First-principles data

According to PBEsol on HSE06 geometries, a pair made of Sr on the Hf site and Y on the Hf site (Sr(Hf)–Y(Hf)) in hafnium oxide (Pca21, No. 29) (charge 0, spin 1/2, about C1 symmetry, nucleus: Y with 8 O at 2.10 to 2.53 Å, part of the defect, 4.34 Å from the atom with the most spin) (remark: a lower, rearranged state exists; the electron may be partly the host's own) has an integrated spin magnetization in the atom's Voronoi volume of 0.001 electrons.